When Si–H bond cleavage by aqueous HF in Si(OSiH3)(SiH3)2-H (a cluster model of the native oxide on Si) (3 further explicit waters, etchant at 1 mol/L, associative path) is calculated with PBE0-D3(BJ)/SMD//B3LYP-D4 (remark: this method missed its lab check; the change with temperature is unreliable), the decadic logarithm of the Eyring–Polanyi rate per bond in s⁻¹ at 80 °C with etchant at 1 mol dm⁻³ is 1.4. When the aqueous oxidation of the Si-Si bond of Si(OH)3-SiH3 (a cluster model of silicon) by H2O2 with NH3 (3 further explicit waters, etchant at 1 mol/L, its parts already together, multistep oxidation) is calculated with PBE0-D3(BJ)/SMD//B3LYP-D4 (remark: this method missed its lab check), the largest free energy barrier at 25 °C measured from the reactants or any preceding minimum is 49.5 kJ mol⁻¹ and the log10(k_Eyring/s⁻¹) per bond at 25 °C with 1 mol/L pre-associated etchant is 4.1. We ran DD-PBE0 on oxygen interstitial (O_i) in amorphous Ga-Zn oxide with Ga:Zn = 5:1 (at a site where it rests at charge 0 as a peroxide ion, with O bonded to Ga at 1.94 Å, Ga at 2.03 Å, and O bonded to Ga at 1.91 Å, Ga at 2.08 Å, Fermi level at the conduction band minimum, against ½O2) (remark: a learned potential made the glass; not checked against measurements, and a related check on crystals missed; one site in one model) and found that its energy of formation for charge state 0 is 1.19 eV and its energy of formation for charge state -2 is -3.52 eV. When interstitial hydrogen next to interstitial hydrogen (H_i–H_i) in cuprite Cu2O (charge 0, atom: Cu with 2 O at 1.84 to 1.85 Å, 3.2 Å from the defect) is calculated with r2SCAN meta-GGA, the ground-state Bader charge of Cu is 0.58 e and the Δq_Bader(Cu) relative to the pristine bulk is 0.03 e. We ran harmonic transition-state theory on RPBE//rev-vdW-DF2 on the reaction SiBr3CH3* → SiBr3* + CH3* on Si-terminated TaSi2(10-12) (remark: only an estimate, as no saddle converged; further bonds break past the saddle) and found that its 300 °C reverse rate constant per site at unit coverages, log10(k/s⁻¹) is -5.6 and its log10 of the reactive sticking coefficient at 300 °C is -24.5. We ran r2SCAN-D4//ωB97X-D3(BJ) on the gas-phase electron-impact ion-pair formation SnH2Br + e⁻ → SnH2⁺ (weakly bound complex) + Br⁻ + e⁻ (remark: not checked against measurements) and found that its thermochemical threshold at 0 K is 7.04 eV. When C on O's site next to a vacancy of O in alpha-Al2O3 [R-3c] (charge +1, spin 1/2, about C1 symmetry, nucleus: Al with 5 O at 1.88 to 2.02 Å and 1 C at 1.99 Å, 1.99 Å from the atom with the most spin) is calculated with PBEsol on HSE06 geometries (remark: the isotropic part lacks core polarization), the isotropic component of the aluminum-27 hyperfine interaction is 40.5 MHz and the axial hyperfine coupling constant b of ²⁷Al with A∥ = a + 2b is 5.64 MHz. We ran HSE06 hybrid DFT on one added water molecule (whole or as two hydroxyls) in amorphous In-Ga-Zn oxide (In:Ga:Zn = 5:1:3) (mean over sites beside voids) (remark: a learned potential made the glass; not checked against measurements, and a related check on crystals missed) and found that its total energy of the two-hydroxyl configuration minus that of the molecular configuration is -0.90 eV.